DFT results

Within r²SCAN, CoGeLa (P4/nmm, #129) is found to have a Ge 4s electron count per atom (filled states) of 1.4, a DOS-weighted average of E − E<sub>F</sub> over occupied Ge 4s states of -8.70 eV, a Ge 4p electron count per atom (filled states) of 3.1 and a DOS-weighted average of E − E<sub>F</sub> over occupied Ge 4p states of -2.63 eV.

Within r2SCAN+U+rVV10, BiCrO4 (P2/c) is found to have a Bi 6s electron count per atom (filled states) of 1.7, a DOS-weighted average of E − E<sub>F</sub> over occupied Bi 6s states of -9.29 eV, a Bi 6p electron count per atom (filled states) of 1.2, a DOS-weighted average of E − E<sub>F</sub> over occupied Bi 6p states of -5.65 eV, a Cr 3d electron count per atom (filled states) of 3.9 and a DOS-weighted average of E − E<sub>F</sub> over occupied Cr 3d states of -5.13 eV.

Cr<sub>2</sub>Na<sub>3</sub>S<sub>6</sub>U (C2/m, #12) was studied in r²SCAN, where its Cr 3d electron count per atom (filled states) equals 4.7, its DOS-weighted average of E − E<sub>F</sub> over occupied Cr 3d states equals -3.30 eV, its U 6d electron count per atom (filled states) equals 2.3, its U 5f electron count per atom (filled states) equals 3.0, its DOS-weighted average of E − E<sub>F</sub> over occupied U 5f states equals -1.12 eV and its S 3p electron count per atom (filled states) equals 4.8.

Within r²SCAN, Co<sub>3</sub>Ga<sub>4</sub>Mg<sub>2</sub> (Fmmm, #69) is found to have a Co 3d electron count per atom (filled states) of 7.8, a DOS-weighted average of E − E<sub>F</sub> over occupied Co 3d states of -2.64 eV, a Ga 4s electron count per atom (filled states) of 1.2, a DOS-weighted average of E − E<sub>F</sub> over occupied Ga 4s states of -6.78 eV, a Ga 4p electron count per atom (filled states) of 2.5 and a DOS-weighted average of E − E<sub>F</sub> over occupied Ga 4p states of -3.94 eV.

MgO<sub>12</sub>S<sub>3</sub>Zr (R3c, #161) was studied in r²SCAN, where its Zr 4d electron count per atom (filled states) equals 1.8, its centre of gravity of the occupied Zr 4d states with respect to the top of the valence band equals -4.56 eV, its S 3p electron count per atom (filled states) equals 1.2, its centre of gravity of the occupied S 3p states with respect to the top of the valence band equals -6.24 eV, its O 2p electron count per atom (filled states) equals 4.9 and its centre of gravity of the occupied O 2p states with respect to the top of the valence band equals -2.95 eV.

Within r²SCAN, Ag<sub>5</sub>Pt<sub>6</sub> (C2/m, #12) is found to have a Pt 5d electron count per atom (filled states) of 9.1, a DOS-weighted average of E − E<sub>F</sub> over occupied Pt 5d states of -2.86 eV, an Ag 4d electron count per atom (filled states) of 9.8 and a DOS-weighted average of E − E<sub>F</sub> over occupied Ag 4d states of -4.40 eV.

ordered Ba<sub>0.5</sub>Ca<sub>0.5</sub>Au<sub>2</sub> (P6/mmm, #191) was studied in r²SCAN, where its Ba 5p electron count per atom (filled states) equals 6.0, its DOS-weighted average of E − E<sub>F</sub> over occupied Ba 5p states equals -14.02 eV, its Au 5d electron count per atom (filled states) equals 9.8 and its DOS-weighted average of E − E<sub>F</sub> over occupied Au 5d states equals -4.44 eV.

Within r2SCAN+rVV10, C<sub>5</sub>H<sub>16</sub>N<sub>2</sub>O<sub>11</sub>S<sub>2</sub>U (P-1, #2) is found to have a U 5f electron count per atom (filled states) of 2.6, a centre of gravity of the occupied U 5f states with respect to the top of the valence band of -1.84 eV, a C 2p electron count per atom (filled states) of 3.0, a centre of gravity of the occupied C 2p states with respect to the top of the valence band of -4.84 eV, an O 2p electron count per atom (filled states) of 4.8 and a centre of gravity of the occupied O 2p states with respect to the top of the valence band of -2.69 eV.

AuTeSe (P2/c) was studied in r2SCAN+rVV10, where its Au 5d electron count per atom (filled states) equals 9.5, its DOS-weighted average of E − E<sub>F</sub> over occupied Au 5d states equals -4.66 eV, its Te 5s electron count per atom (filled states) equals 1.9, its DOS-weighted average of E − E<sub>F</sub> over occupied Te 5s states equals -11.36 eV, its Te 5p electron count per atom (filled states) equals 4.1 and its DOS-weighted average of E − E<sub>F</sub> over occupied Te 5p states equals -3.32 eV.

GeNbTi<sub>2</sub> (P4/mmm, #123) was studied in r²SCAN, where its Ti 3d electron count per atom (filled states) equals 2.9, its DOS-weighted average of E − E<sub>F</sub> over occupied Ti 3d states equals -1.46 eV, its Nb 4d electron count per atom (filled states) equals 4.6, its DOS-weighted average of E − E<sub>F</sub> over occupied Nb 4d states equals -1.58 eV, its Ge 4s electron count per atom (filled states) equals 1.3 and its DOS-weighted average of E − E<sub>F</sub> over occupied Ge 4s states equals -9.24 eV.

Within r²SCAN, Ga<sub>2</sub>SnTa<sub>5</sub> (Fmmm, #69) is found to have a Ta 5d electron count per atom (filled states) of 4.1, a DOS-weighted average of E − E<sub>F</sub> over occupied Ta 5d states of -2.22 eV, a Ga 4s electron count per atom (filled states) of 1.0, a DOS-weighted average of E − E<sub>F</sub> over occupied Ga 4s states of -7.46 eV, a Ga 4p electron count per atom (filled states) of 2.4 and a DOS-weighted average of E − E<sub>F</sub> over occupied Ga 4p states of -3.35 eV.

Ag<sub>2</sub>CLa<sub>8</sub> (C2/m, #12) was studied in r²SCAN, where its C 2p electron count per atom (filled states) equals 3.1 and its DOS-weighted average of E − E<sub>F</sub> over occupied C 2p states equals -1.79 eV.

Within r2SCAN+U, C<sub>2</sub>Co<sub>3</sub>O<sub>10</sub>Se<sub>2</sub> (C2/m, #12) is found to have an O 2p electron count per atom (filled states) of 4.9 and a centre of gravity of the occupied O 2p states with respect to the top of the valence band of -3.86 eV.

DyPd2Ga (Pnma) was studied in r²SCAN, where its Dy 5d electron count per atom (filled states) equals 1.9, its DOS-weighted average of E − E<sub>F</sub> over occupied Dy 5d states equals -2.58 eV, its Pd 4d electron count per atom (filled states) equals 9.3, its DOS-weighted average of E − E<sub>F</sub> over occupied Pd 4d states equals -3.30 eV, its Ga 4s electron count per atom (filled states) equals 1.2 and its DOS-weighted average of E − E<sub>F</sub> over occupied Ga 4s states equals -6.98 eV.

Within r²SCAN, Ca<sub>2</sub>Ge<sub>3</sub>Rh<sub>4</sub>Sn (P-4m2, #115) is found to have a Ge 4s electron count per atom (filled states) of 1.5, a DOS-weighted average of E − E<sub>F</sub> over occupied Ge 4s states of -9.27 eV, a Ge 4p electron count per atom (filled states) of 2.9 and a DOS-weighted average of E − E<sub>F</sub> over occupied Ge 4p states of -3.62 eV.

Within r²SCAN, Ta4WS8 (P63/mmc) is found to have a W 5d electron count per atom (filled states) of 4.8, a DOS-weighted average of E − E<sub>F</sub> over occupied W 5d states of -3.69 eV, a Ta 5d electron count per atom (filled states) of 4.0, a S 3p electron count per atom (filled states) of 4.4 and a DOS-weighted average of E − E<sub>F</sub> over occupied S 3p states of -4.53 eV.

Within r2SCAN+U, Na3Tl2NiO6 (C2/m) is found to have a Tl 6s electron count per atom (filled states) of 0.8, a centre of gravity of the occupied Tl 6s states with respect to the top of the valence band of -5.44 eV, a Tl 6p electron count per atom (filled states) of 0.7, a centre of gravity of the occupied Tl 6p states with respect to the top of the valence band of -3.12 eV, a Ni 3d electron count per atom (filled states) of 8.1 and a centre of gravity of the occupied Ni 3d states with respect to the top of the valence band of -3.22 eV.

Cs<sub>2</sub>F<sub>6</sub>IrK (Fm-3m, #225) was studied in r²SCAN, where its Cs 5p electron count per atom (filled states) equals 5.9, its centre of gravity of the occupied Cs 5p states with respect to the top of the valence band equals -7.98 eV, its K 3p electron count per atom (filled states) equals 6.0, its centre of gravity of the occupied K 3p states with respect to the top of the valence band equals -12.91 eV, its Ir 5d electron count per atom (filled states) equals 7.0 and its centre of gravity of the occupied Ir 5d states with respect to the top of the valence band equals -1.75 eV.

chromyl fluoride (CrO<sub>2</sub>F<sub>2</sub>) (P2<sub>1</sub>/c, #14) was studied in r2SCAN+rVV10, where its Cr 3d electron count per atom (filled states) equals 3.8, its centre of gravity of the occupied Cr 3d states with respect to the top of the valence band equals -3.60 eV, its O 2p electron count per atom (filled states) equals 4.3, its centre of gravity of the occupied O 2p states with respect to the top of the valence band equals -1.96 eV, its F 2p electron count per atom (filled states) equals 5.5 and its centre of gravity of the occupied F 2p states with respect to the top of the valence band equals -3.02 eV.

ordered TiGa<sub>0.5</sub>Al<sub>1.5</sub> (Cmmm, #65) was studied in r²SCAN, where its Ti 3d electron count per atom (filled states) equals 3.1, its DOS-weighted average of E − E<sub>F</sub> over occupied Ti 3d states equals -1.69 eV, its Ga 4s electron count per atom (filled states) equals 1.1, its DOS-weighted average of E − E<sub>F</sub> over occupied Ga 4s states equals -6.93 eV, its Ga 4p electron count per atom (filled states) equals 2.3 and its DOS-weighted average of E − E<sub>F</sub> over occupied Ga 4p states equals -3.87 eV.

KPaSe2S (P4/mmm) was studied in r2SCAN+rVV10, where its K 3p electron count per atom (filled states) equals 6.0, its centre of gravity of the occupied K 3p states with respect to the top of the valence band equals -13.81 eV, its Pa 6d electron count per atom (filled states) equals 2.8, its Pa 5f electron count per atom (filled states) equals 1.7, its centre of gravity of the occupied Pa 5f states with respect to the top of the valence band equals -1.74 eV and its Se 4p electron count per atom (filled states) equals 4.5.

Within r2SCAN+rVV10, Cl<sub>2</sub>H<sub>8</sub>N<sub>4</sub>Zn (C2/m, #12) is found to have a Zn 3d electron count per atom (filled states) of 10, a centre of gravity of the occupied Zn 3d states with respect to the top of the valence band of -4.56 eV, a N 2p electron count per atom (filled states) of 3.9, a centre of gravity of the occupied N 2p states with respect to the top of the valence band of -5.44 eV, a H 1s electron count per atom (filled states) of 0.4 and a centre of gravity of the occupied H 1s states with respect to the top of the valence band of -6.56 eV.

Cu<sub>4</sub>InY (F-43m, #216) was studied in r²SCAN, where its In 5p electron count per atom (filled states) equals 2.9 and its DOS-weighted average of E − E<sub>F</sub> over occupied In 5p states equals -2.80 eV.

Within r²SCAN, Al<sub>2</sub>AuBaIn (I4mm, #107) is found to have a Ba 5p electron count per atom (filled states) of 5.9, a DOS-weighted average of E − E<sub>F</sub> over occupied Ba 5p states of -13.46 eV, an Au 5d electron count per atom (filled states) of 9.6, a DOS-weighted average of E − E<sub>F</sub> over occupied Au 5d states of -5.26 eV, an In 5s electron count per atom (filled states) of 1.3 and a DOS-weighted average of E − E<sub>F</sub> over occupied In 5s states of -5.48 eV.

Within r²SCAN, CoFeRh<sub>2</sub> (I-4m2, #119) is found to have a Fe 3d electron count per atom (filled states) of 6.5, a DOS-weighted average of E − E<sub>F</sub> over occupied Fe 3d states of -3.22 eV, a Co 3d electron count per atom (filled states) of 7.6, a DOS-weighted average of E − E<sub>F</sub> over occupied Co 3d states of -2.82 eV, a Rh 4d electron count per atom (filled states) of 8.4 and a DOS-weighted average of E − E<sub>F</sub> over occupied Rh 4d states of -2.78 eV.

Within r²SCAN, Al<sub>3</sub>Cu<sub>2</sub>Zr<sub>2</sub> (Cmcm, #63) is found to have a Zr 4d electron count per atom (filled states) of 3.1, a DOS-weighted average of E − E<sub>F</sub> over occupied Zr 4d states of -1.78 eV, a Cu 3d electron count per atom (filled states) of 9.7, a DOS-weighted average of E − E<sub>F</sub> over occupied Cu 3d states of -3.50 eV, an Al 3p electron count per atom (filled states) of 2.5 and a DOS-weighted average of E − E<sub>F</sub> over occupied Al 3p states of -2.65 eV.

Mo<sub>5</sub>W<sub>4</sub> (I4/mmm, #139) was studied in r²SCAN, where its W 5d electron count per atom (filled states) equals 4.9, its DOS-weighted average of E − E<sub>F</sub> over occupied W 5d states equals -3.18 eV, its Mo 4d electron count per atom (filled states) equals 5.2 and its DOS-weighted average of E − E<sub>F</sub> over occupied Mo 4d states equals -3.05 eV.

MgO<sub>4</sub>V<sub>2</sub> (Cm, #8) was studied in r2SCAN+U, where its V 3d electron count per atom (filled states) equals 3.1, its centre of gravity of the occupied V 3d states with respect to the top of the valence band equals -2.58 eV, its O 2p electron count per atom (filled states) equals 5.2 and its centre of gravity of the occupied O 2p states with respect to the top of the valence band equals -4.54 eV.

AuC<sub>3</sub>Zr<sub>4</sub> (P6<sub>3</sub>/mmc, #194) was studied in r²SCAN, where its Zr 4d electron count per atom (filled states) equals 2.8, its Au 5d electron count per atom (filled states) equals 9.6, its DOS-weighted average of E − E<sub>F</sub> over occupied Au 5d states equals -4.90 eV, its C 2p electron count per atom (filled states) equals 3.3 and its DOS-weighted average of E − E<sub>F</sub> over occupied C 2p states equals -2.98 eV.

Within r2SCAN+rVV10, terbium cobalt telluride (Tb₆CoTe₂) (#26) is found to have a Tb 5d electron count per atom (filled states) of 2.3, a DOS-weighted average of E − E<sub>F</sub> over occupied Tb 5d states of -1.68 eV, a Co 3d electron count per atom (filled states) of 7.9, a DOS-weighted average of E − E<sub>F</sub> over occupied Co 3d states of -1.76 eV, a Te 5s electron count per atom (filled states) of 1.6 and a DOS-weighted average of E − E<sub>F</sub> over occupied Te 5s states of -12.52 eV.

Within r²SCAN, Fe<sub>2</sub>Pd<sub>9</sub>Sc (P4/mmm, #123) is found to have a Sc 3d electron count per atom (filled states) of 1.7, a DOS-weighted average of E − E<sub>F</sub> over occupied Sc 3d states of -2.67 eV, a Fe 3d electron count per atom (filled states) of 6.3, a DOS-weighted average of E − E<sub>F</sub> over occupied Fe 3d states of -4.09 eV, a Pd 4d electron count per atom (filled states) of 9.3 and a DOS-weighted average of E − E<sub>F</sub> over occupied Pd 4d states of -2.88 eV.

Within r2SCAN+rVV10, NaSrInBr6 (P-31c) is found to have an In 5s electron count per atom (filled states) of 0.9, a centre of gravity of the occupied In 5s states with respect to the top of the valence band of -5.54 eV, an In 5p electron count per atom (filled states) of 1.5, a Br 4p electron count per atom (filled states) of 5.5 and a centre of gravity of the occupied Br 4p states with respect to the top of the valence band of -1.23 eV.